aqueous [P(O)(OH)2-OP(O)2(OH)]⁻, before any attack on the bond shown by the dash by ωB97M-V/SMD//B3LYP-D4 -> P-O Wiberg bond order (bond to the leaving group) 0.73, intrinsic atomic orbital charge on the central P 2.28 e, intrinsic atomic orbital charge on the leaving O -0.95 e, HOMO energy -10.760 eV, LUMO energy (may be a diffuse state) 0.791 eV
third transition state in the aqueous cleavage of the P-O bond of PO(OH)2-OPO(OH)2 (a cluster model of phosphosilicate glass) by HF2⁻, 3 further explicit waters, etchant at 1 mol/L, associative path; at this point: P-O breaks and 3 H transfers by ωB97M-V/SMD//B3LYP-D4 -> P-O Wiberg bond order (bond to the leaving group) 0.46, intrinsic atomic orbital charge on the central P 2.26 e, intrinsic atomic orbital charge on the leaving O -1.00 e
the transition state in the aqueous cleavage of the P-O bond of [P(O)(OH)2-OP(O)2(OH)]⁻ by water, 3 further explicit waters, in pure water, direct path with no adduct; at this point: P-O forms and P-O breaks by ωB97M-V/SMD//B3LYP-D4 -> P-O Wiberg bond order (bond to the leaving group) 0.12, intrinsic atomic orbital charge on the central P 2.16 e, intrinsic atomic orbital charge on the leaving O -1.02 e, P-O Wiberg bond order (forming bond) 0.09